Crystal & System & Theory & Remark & Result \\
\hline
wurtzite ZnO alloyed with Be at 25% of the cation sites & cell and ions relaxed to zero stress, single Zn36Be12O48 SQS cell & PBEsol & not checked against measurements & a lattice parameter 3.092 Å; unit-cell dimension along the c axis 4.991 Å \\
reaction SnH2(CF3)(g) + e⁻ → SnH(CF3)⁺(g) + H(g) + 2e⁻ & - & r2SCAN-D4//ωB97X-D3(BJ) & not checked against measurements & 0 K thermochemical limit for the reaction 10.79 eV \\
gas-phase reaction MoO2Br2 + SiH(OSiH3)3 → Mo(OSi(OSiH3)3)(OH)Br2 & second reactant: a molecular model of a hydride; surface modeled: silica & ωB97M-V//ωB97X-D3(BJ) & - & singlet-path transmission coefficient κ (Eckart tunneling, highest TS, 100 °C) 2.5; singlet-path transmission coefficient κ (Eckart tunneling, highest TS, 200 °C) 1.7; singlet-path transmission coefficient κ (Eckart tunneling, highest TS, 300 °C) 1.4; singlet-path transmission coefficient κ (Eckart tunneling, highest TS, 400 °C) 1.3 \\
a regular In-O bond near the interface of amorphous SiO2 on amorphous InGaZnO4 (model 2) & 0.2 Å into the amorphous SiO2 from interface 2, total charge 0, reaction: In-O + H2O → In-OH + H-O & r2SCAN + transition-state theory with a kT/h prefactor & one path at one site in one model; the bonds that change differ from those named; the reactants have a lower arrangement; not checked against measurements & log10 of the ZPE-corrected forward rate constant in s⁻¹ at 125 °C 3.9; log10 of the ZPE-corrected forward rate constant in s⁻¹ at 400 °C 7.8 \\
amorphous In-Ga-Zn oxide (In:Ga:Zn = 1:3:2) & O atom (neighbours Ga at 1.83 Å (which has 4 O), Ga at 1.87 Å (5 O), Ga at 1.96 Å (5 O)), defect-free, quenched sample 1 & HSE06 ΔSCF on r2SCAN geometries & not checked against measurements; a learned potential made the glass & O 1s core-level shift (CLS) from the mean O binding energy in the pristine film -0.08 eV \\
an isolated pair of neutral Br and Sb atoms & lowest electronic state found, relative to the separate atoms & scalar-relativistic LDA & not checked against measurements & energy relative to the separated atoms at R = 0.3 Å 10540.0 eV; energy relative to the separated atoms at R = 0.35 Å 7170.4 eV; energy relative to the separated atoms at R = 0.4 Å 5039.9 eV; energy relative to the separated atoms at R = 0.45 Å 3548.3 eV; energy relative to the separated atoms at R = 0.5 Å 2575.6 eV; energy relative to the separated atoms at R = 0.6 Å 1466.4 eV \\
amorphous SiO2 with 4.1 OH per nm² & etch step (*O)3SiF + NH3(g) → (*O)2SiF(NH2) + *OH (NH3 breaking the Si-O back bond), at the Si that starts bonded to F at 1.58, O at 1.60, O at 1.61 and O at 1.63 Å, whose 1.61 Å bond breaks, 1.45 nm² cell & HSE06-D3(BJ)//r2SCAN+rVV10 with a ωB97M-V cluster correction & r2SCAN+rVV10 missed its lab check on barriers; a higher saddle may lie on the way; one patch of a glass that a learned potential made; one site of one small amorphous model; the reference surface relaxed to a lower form; the surface is metastable, as it has a lower form & energy barrier from the adsorbed reactants to the transition state 1.07 eV; transition state energy ETS referenced to the free reactants 0.41 eV; Ea (reverse) 1.09 eV \\
(100) HfF4 with one additional HfF4 unit & reaction Hf(acac)4* → Hf(acac)4(g) at the added Hf atom (originally bonded to 6 F), simulation cell with a 1.52 nm² cross-section parallel to the surface & ωB97M-V//r2SCAN+rVV10 & not checked against measurements; a state may be metastable; crowded by its periodic images & etch product desorption energy 3.32 eV \\
bare (0001)-oriented ruthenium surface & surface Ru atom (bonded to H and 9 Ru; level with the adsorbate-free surface's top heavy atom; one of 4 alike) beside reacted H2S (split into S (on Ru) and 2 × H (on Ru)), coverage = 0.99/nm2 & r2SCAN+rVV10 & other products may be lower & interatomic distance between bonded Ru and H atoms 1.91 Å; minimum Ru–Ru bond length 2.58 Å; max. Ru-Ru bond distance 2.72 Å \\
breakdown of P(CH3)2 already adsorbed on Al-terminated θ-CuAl2(001) into co-products PCH3* and CH3* & - & harmonic transition-state theory on r2SCAN+rVV10//rev-vdW-DF2 & the same calculation in rev-vdW-DF2 missed its lab check on barriers & decadic logarithm of the forward rate coefficient in s⁻¹ at 200 °C -1.3; decadic logarithm of the forward rate coefficient in s⁻¹ at 300 °C 1.3; decadic logarithm of the forward rate coefficient in s⁻¹ at 400 °C 3.1; log10 of the backward rate constant in site⁻¹ s⁻¹ at 300 °C and unit coverages -4.3 \\
SiH3N(CH3)2(ads) on (Ni,Si)-terminated NiSi(111) with CH2CHCH2(ads) already present at 1.7 nm⁻² & 1.16 nm² of surface per periodic cell & optB88-vdW//rev-vdW-DF2 & the same calculation in rev-vdW-DF2 missed its lab check on clean surfaces; an adsorbed state may be short-lived & energy of adsorption (negative = exothermic) -0.86 eV \\
Ti(cyclo[CCHCHCHCH]) adsorbed on Si-terminated C49-TiSi2(021) (axes a < c < b) & - & rev-vdW-DF2 & this method missed its lab check & formation energy (reference species: Ti(s), CH4(g), H2(g)) 3.57 eV \\